Simulation summary

r2SCAN+rVV10 gives LaGeSb (Cmcm) a magnetic moment per atom of 0.00 Bohr magnetons per atom.
GGA-PBE gives ThSbTe (#129) a magnetic moment per atom of 0.00 Bohr magnetons per atom.